DFT results

Formula, Case, Method, Remark, ¹⁷O quadrupolar coupling constant C_Q [MHz]
underdense amorphous InGaZnO4 of density 5.24 g/cm³, "O atom (bonded to 2 In, 1 Ga and 1 Zn; 2.96 Å from the defect) at an O vacancy holding one H (charge -1; as H on metal; the missing O was bonded to 2 Ga and 1 Zn; nearest metals Zn at 1.5 Å, Ga at 1.7 Å, Ga at 2.1 Å, In at 3.3 Å and In at 3.8 Å)", HSE06 on r2SCAN geometries, "such values missed their lab check; a learned potential made the glass; metals trap two of the electrons, and in HSE06 such forms are almost never as stable as charge +1", 1.63